Simulation summary

| Compound | Case | Method | Remark | Highest temperature of the ALD window (scanned from 50 to 400 °C) [°C] |
|---|---|---|---|---|
| three-step thermal ALD of W on the W(110) surface with sequential W(CO)₆, O₃ and H₂ exposures | doses: 10 Pa for 2 s then 100 Pa for 10 s then 100 Pa for 10 s, with 5 s purges | a mean-field microkinetic model on optB88-vdW//rev-vdW-DF2 (worse than guessing on published processes) | this model missed its lab check; the model has no sink for the precursor's carbon, so any that stays limits growth; no sign that the precursor is stable; saturation is unsure, as dense layers rebuild the surface | 325 |
| thermal (non-plasma) ALD of Ru onto Ru(0001) with sequential Ru(hfac)2(CO)₂ and N₂H₄ exposures, Ru(hfac)2(CO)₂ first | doses: 10 Pa for 2 s then 100 Pa for 10 s, with 5 s purges, hfac: hexafluoroacetylacetonate | a mean-field microkinetic model on rev-vdW-DF2 (worse than guessing on published processes) | this model missed its lab check; the model has no sink for the precursor's carbon, so any that stays limits growth; no sign that the precursor is stable; rests on which adsorbates are assumed to crowd each other; the precursor may go on decomposing, so the real window may end far lower; the film may be impure | 400 |